{"compound": "Mg2GeSiO6", "space_group": "P21/c", "method": "HSE", "calculated Eg [eV]": 6.27}
{"compound": "Ta2Nb2W5", "space_group": "Immm", "method": "r²SCAN-L", "near-Fermi-level density of states (DOS, window half-width ≈ 0.4 eV) [states/eV per atom]": 0.679}
{"compound": "(0001) lanthanum sesquioxide surface", "space_group": "R-3c", "system": "7.7 Å slab", "method": "r²SCAN", "calculated lowest direct bandgap [eV]": 2.911, "experimental value": "La2O3 (C-form, Ia-3): optical gap 5.6 eV (film, onset of strong absorption, UV absorption edge)"}
{"compound": "(001) PdTiP surface", "space_group": "Pnma", "system": "14.6 Å slab", "method": "HSE12s", "workfunction [eV]": 3.77}